When Rb2Mn2FeO4 (C2/c) is calculated with PBE+U, the volume is 17 Å^3/atom.
When SnGe (R$\bar{3}$m, no. 166) (biaxial ε$_∥$ = -4.5%, (11$\bar{2}$0) plane) is calculated with GFN1-xTB (tight binding), the volume is 28 Å^3/atom.
When AlTaSe$_4$ (I4$_1$md, no. 109) is calculated with PBEsol, the volume is 23 Å^3/atom.
We ran PBEsol on In$_7$AlN$_6$Sb$_2$ (Pm, no. 6) and found that its volume is 19 Å^3/atom.